binary-encounter-Bethe (BEB) theory on Hartree-Fock orbitals with an ωB97M-V threshold predicts that gaseous Zr(NH2)3 (name: triamidozirconium) (remark: not checked against measurements; Hartree-Fock's electronic state may differ from DFT's) has a total electron ionization (EI) cross-section maximum of 13.0 Å² and an electron energy at the ionization cross section maximum of 72 eV.